hybrid DFT (HSE06) predicts that Fe3TlTe3 (space group P63/m) (+1% uniaxial strain along [0001]) has a net moment of 1.10 μB/atom.
DFT-PBE gives SnGeSi2O8 (space group P2/m) (+1.2% biaxial strain in the (001) plane) a volume of 9.7 Å³/atom.
HSE06@PBE predicts that LiBiI4 (space group Imma) (+1% biaxial strain in the (001) plane) has a calculated smallest direct gap of 2.616 eV.
DFT (r2SCAN) predicts that TaNb2C3 (space group Immm) (+1% biaxial strain in the (001) plane) has a volume of 11.4 Å³/atom.
PET-MAD-S 1.6 (machine-learned potential) gives Sr4RhSbO8 (space group C2/m) (+2.25% uniaxial strain along [010], other dimensions held) an energy relative to the unstrained cell of 5.429 meV/atom and a uniaxial stress, positive in tension of 5.204 GPa.
DFT (r2SCAN) predicts that Cu6ZnBi (space group Pmm2) (-2% biaxial strain in the (010) plane) has a calculated band gap of 0.00 eV.
DFT-PBE predicts that V5Ni4Si4 (space group I4/m) has an energy of formation of -0.50 eV/atom.
DFT (r2SCAN) gives In3AlN4 (space group Pm) (+1.5% biaxial strain in the (100) plane, other dimensions held) a mean electron mass of 0.10 m_e.